[r2SCAN+rVV10] SiH4 on α-cristobalite SiO2(101) with 4.9 Si-H/nm², intact molecule, surface coverage 0.61 nm^-2: slab deformation energy = 0.00 eV, adsorbate deformation energy = 0.00 eV, interaction energy of the deformed adsorbate and surface = -0.18 eV, E_c^nl contribution to E_ads = -0.12 eV, ZPE change on adsorption = 0.03 eV, top harmonic vibrational wavenumber of the adsorbate = 2242 cm-1
[rev-vdW-DF2] O absorbed interstitially just under the Si-terminated NbSi2(10-12) surface, O areal density 1.0 nm⁻², energetically preferred site between 2.15 and 4.3 Å deep: lowest of the three O normal-mode frequencies in a rigid host = 259 cm-1, wavenumber ν̃ of the second highest of three localised oxygen vibrations in a static lattice = 304 cm-1, largest of the three oxygen vibration frequencies in the rigid-lattice approximation = 610 cm-1
[PBEsol] hydroxylated α-Al2O3(0001) slab bearing 15.3 bridging OH per square nanometer of surface, band of the skeletal bend at Al bonded to six O (mixed with the Hf-O stretch of O bonded to two Al and Hf; Al-O stretch of O bonded to two Al and Hf; one mode per cell) at the reacting site after the step O-H* + HfCl4 → O-HfCl3* + HCl, 1.4 nm² supercell (remark: not checked against measurements; the product may have lower forms; rough, from few k-points): IR band intensity per simulation cell (sum over both field directions parallel to the surface) = 370 km/mol
[r2SCAN-D4//rev-vdW-DF2] solid Sc(C7H9O2)3 (C7H9O2 has SMILES CC(=O)C1=C([O-])CCC1), P21/c molecular solid, 4 f.u. in each primitive cell, hypothetical packing borrowed from the analogous aluminum compound (remark: the same calculation in rev-vdW-DF2 missed its lab check on differences between like compounds): E_sub (no ZPE or thermal corrections) = 174.5 kJ/mol, latent heat of sublimation at 298 K, estimated by subtracting 2RT from the static energy = 169.5 kJ/mol, D4 contribution to ΔE_sub (static) = 104.3 kJ/mol
[dielectric-dependent r2SCAN hybrid on r2SCAN geometries] Si in Fd-3m, potassium interstitial at the Lomer edge dislocation, Burgers vector 1/2⟨110⟩, line along ⟨110⟩, glide plane (001), core structure: 5/7 ring, one defect per 15.4 Å of line (remark: the same calculation in r2SCAN missed its lab check; the crystal between the cell's cores is strongly sheared): dislocation binding energy of the defect with charge +1, positive if attractive = 3.64 eV
[HSE06 ΔSCF on r2SCAN geometries] monoclinic ZrO2 in P21/c, C on O's site next to interstitial H, charge +1, on the O site with 3 Zr at 2.05 to 2.16 Å, atom: Zr with 6 O at 2.08 to 2.23 Å and 1 C at 2.20 Å, 2.2 Å from the defect (remark: such values missed their lab check, which had only other elements): Zr 3d core-level shift relative to the perfect crystal = -0.68 eV
[r2SCAN+rVV10] bare TiN(100), reaction MoO2Cl2 → MoO2Cl2* (between the inhibitors) at a full inhibitor layer of aniline (bound by aniline → C6H6N* + ½ H2; 4.5 per nm²), 1.78 nm² cell (remark: not checked against measurements): reaction energy from the separated reactants to the adsorbed products = -2.87 eV
[transition-state theory on rev-vdW-DF2//r2SCAN+rVV10] bare C54-TiSi2(001) slab, reaction [C2H3O2]* + Ru(tmm)(CO)3 → [C2H3O2]Ru(tmm)(CO)2* + CO (Ru(tmm)(CO)3 = tricarbonyl(trimethylenemethane)ruthenium) at a full inhibitor layer of acetic acid (bound by AcOH → C2H3O2* + H*; 3.2 per nm²), less one molecule per cell,, 1.57 nm² supercell, gas pressure 10 Pa (remark: not checked against measurements; an unconfirmed saddle; its electronic state is in doubt; the slab has a lower form; with estimated vibrations): k_B T² d ln k/dT for the reaction from the adsorbed state at 250 °C = 1.17 eV, log10 of the first-order rate constant for reaction of the adsorbed species, in s⁻¹, at 250 °C = 1.8
[r2SCAN] Ia-3 In2O3 containing 1.9×10²¹ Tl atoms/cm³ in place of 6.25% of the In atoms, neutral dopant in a periodic supercell, site coordinated by 6 O, undoped r2SCAN lattice parameters, site symmetry 2, without SOC (remark: not checked against measurements; another form is close in energy, and other methods may prefer it): shift of the lowest VBM sublevel (doped − undoped) = -0.003 eV, share of the valence-band-edge spectral weight in the lowest split level = 74 %, ΔE on doping of the 2nd-lowest split VBM level = 0.089 eV, second-lowest-sublevel spectral weight of the split valence band edge E_v = 22 %
[r2SCAN+rVV10//rev-vdW-DF2] the reaction CH3C* → CH2C* + H* on Ir(211) (remark: not checked against measurements): reaction energy with each species adsorbed separately = -0.29 eV
[r2SCAN+rVV10] vacancy of Mo in free-standing monolayer MoSSe (Janus 2H) (remark: such values missed their lab check): donor level (0/+) above E_v = 0.01 eV, donor level (0/+) below E_c = 1.65 eV, charge-state transition energy E(+1/0) on the absolute vacuum scale = -5.87 eV, acceptor level (-/0) above E_v = 0.94 eV, acceptor level (-/0) below E_c = 0.73 eV, charge-state transition energy E(0/-1) on the absolute vacuum scale = -4.94 eV
[binary-encounter-Bethe (BEB) theory on Hartree-Fock orbitals with an ωB97M-V threshold] gaseous WO2(NMe2), name: (dimethylamido)dioxotungsten (remark: not checked against measurements; Hartree-Fock's electronic state may differ from DFT's): maximum of the total ionization cross section σ_ion(E) for electron collisions = 13.5 Å², electron ionization (EI) cross-section peak energy = 86 eV
[optB88-vdW//rev-vdW-DF2] bond cleavage in Mo(NH2)F5* yielding Mo(NH)F5* and H* on the Mo/N-terminated (001) facet of β-phase Mo2N (remark: the same calculation in rev-vdW-DF2 missed its lab check): E_TS − E_IS, with the adsorbed reactant as initial state = 1.26 eV
[TASK on r2SCAN geometries] SnO2 (P42/mnm) with Cl on 2.08% of the O sites (1.1×10²¹ cm⁻³), periodic array of neutral dopants, at the undoped r2SCAN lattice, site symmetry mm2, no spin-orbit coupling (remark: not checked against measurements; another form is close in energy, and other methods may prefer it): energy shift of the top of the valence band on doping, with the cores of the host atoms lined up = -0.022 eV, band-unfolding weight of the VBM state = 95 %, chlorine character of the valence band edge = 0.9 %, E_C(doped) − E_C(undoped) with the host cores aligned = -0.043 eV, conduction-band-edge spectral weight after doping = 98 %, chlorine character of the conduction band edge = 1.1 %
[r2SCAN+rVV10//rev-vdW-DF2] reaction cyclo[C(CH2CH3)(Si)CHCHCHCH]* → (EtCp)* + Si* on Si-terminated CoSi2(111) (remark: the same calculation in rev-vdW-DF2 missed its lab check): E_TS − E_IS, with the adsorbed reactant as initial state = 0.89 eV
[PBEsol + transition-state theory with r2SCAN vibrations] Al vacancy on Al/Ta-terminated D022 Al3Ta(112), bulk-terminated surface (remark: the same calculation in r2SCAN missed its lab check on pure metals' adatoms; its lowest form is Ta vacancy plus Ta on Al's site): log₁₀(D_∥ / cm² s⁻¹) of the defect at 300 °C, parallel to [11-1] = -19.4, log10 of the surface-layer thickness–diffusivity product for mass transport (δD, cm^3 s^-1), 100 °C, along [11-1], at exact stoichiometry = -52.1, log10 of the surface-layer thickness–diffusivity product for mass transport (δD, cm^3 s^-1), 300 °C, along [11-1], at exact stoichiometry = -37.0, log10 of the surface-layer thickness–diffusivity product for mass transport (δD, cm^3 s^-1), 400 °C, along [11-1], at exact stoichiometry = -32.8